Calculated properties

We ran r²SCAN+U on YCrTeO6 in P-31c (at 600 K) and found that its cubic forces at classical thermal displacements percent of harmonic is 19, its four phonon percent of heat carrying phonons scattering is 6 and its tunnelling percent of conductivity is 7.